First-principles data

Q: What does r²SCAN give for LaPdAgAu (R3m)?
A: The interband ε2 (0.5 eV) is 48, the interband ε2 (0.75 eV) is 54, the interband ε2 (1 eV) is 34, the interband ε2 (1.25 eV) is 29, the interband ε2 (1.5 eV) is 17 and the interband ε2 (2 eV) is 11.

Q: What does r²SCAN+rVV10 give for Ta3NbS8 (R-3m)?
A: The plasma frequency is 4.13 eV, the rms Fermi velocity is 5.13 ×10⁵ m/s, the resistivity times mean free path is 15.9 ×10⁻¹⁶ Ω m², the lowest plasma frequency is 1.29 eV, the highest plasma frequency is 4.98 eV and the resistivity times mean free path along best axis is 11.0 ×10⁻¹⁶ Ω m².

Task: estimate the r²SCAN shifted to the HSE06 gap result for FrMgPO4·6H2O (F-43m).
Answer: onset of direct absorption at 10 per μm 8.04 eV, direct absorption at 589 nm 0.00 per μm and efficiency of an ideal solar cell 0.5 μm thick by direct absorption 0.0 %

Task: estimate the r²SCAN result for Y2PdAl (P4/mmm).
Answer: field gradient Vzz (Al) 0.06 ×10²¹ V/m², field gradient's asymmetry (Al) 0.00, quadrupole coupling size (Al) 0.224 MHz and highest NQR line (Al) 0.067 MHz

Task: estimate the r²SCAN result for Ca7Mg6Si14 (P6/mmm) (remark: metallic, and in good metals electrons carry most of the heat).
Answer: bulk over shear modulus 1.36, longitudinal sound speed 6.99 km/s, transverse sound speed 4.26 km/s, mean sound speed 4.71 km/s, Debye temperature 496 K and minimum lattice thermal conductivity 1.1 W/(m K)

Q: What does r²SCAN give for SrCaLa₂Ni (P4/mmm)?
A: The absorption of a small sphere in water (400 to 700 nm) is 26 μm²/μm³ and the absorption of a small sphere in water (700 to 1350 nm) is 6.8 μm²/μm³.

Q: What does r²SCAN+rVV10 give for La₂MgCoTe (P4/mmm)?
A: The plasma frequency is 3.56 eV, the rms Fermi velocity is 5.32 ×10⁵ m/s, the resistivity times mean free path is 22.4 ×10⁻¹⁶ Ω m², the lowest plasma frequency is 3.49 eV, the highest plasma frequency is 3.59 eV and the resistivity times mean free path along best axis is 20.2 ×10⁻¹⁶ Ω m².

Task: estimate the r²SCAN result for HfZrCuSi₄ (Cmcm).
Answer: interband ε2 (0.5 eV) 35, interband ε2 (0.75 eV) 33, interband ε2 (1 eV) 39, interband ε2 (1.25 eV) 31, interband ε2 (1.5 eV) 27 and interband ε2 (2 eV) 23

Q: What does r²SCAN give for Ca₃In₂Ga₂ (C2/m)?
A: The resistivity times mean free path along worst axis is 82.0 ×10⁻¹⁶ Ω m².

Q: What does r²SCAN give for CoPdSn₄ (P4/mmm)?
A: The shear modulus is 36.4 GPa, the Young's modulus is 96.0 GPa, the Poisson ratio is 0.32, the density is 8.46 g/cm³, the hydrostatic bulk modulus is 88.2 GPa and the universal anisotropy index is 0.04.

Q: What does r²SCAN+rVV10 give for La4IrTeSe2 (P2/m)?
A: The states at the Fermi level is 0.63 per eV per atom.

Task: estimate the r²SCAN result for Nb₄GaC₂S (P-6m2).
Answer: nearest neighbours (Nb–C) 2.18 Å, nearest neighbours (Nb–S) 2.59 Å and nearest neighbours (Nb–Ga) 2.83 Å

Q: What does r²SCAN give for Ca₁₀(PO₄)₆Se (P-3)?
A: The distance to the next valence band is 0.00 eV.

Task: estimate the r²SCAN+U result for Tb₂ZnMnO₆ (P2₁/c).
Answer: field gradient Vzz (Zn) -1.70 ×10²¹ V/m², field gradient's asymmetry (Zn) 0.80, quadrupole coupling size (Zn) 5.02 MHz, highest NQR line (Zn) 1.37 MHz, field gradient Vzz (Mn) 1.35 ×10²¹ V/m² and field gradient's asymmetry (Mn) 0.25

Q: What does HSE give for CeBiFe₂O₆ (Pc)?
A: The theoretical band gap is 2.2 eV.

Q: What does r²SCAN give for MgPd₂CuH (P4/mmm)?
A: The colour CIELAB (L*) is 83, the colour CIELAB (a*) is -3, the colour CIELAB (b*) is 2 and the colour CIELAB (C*) is 4.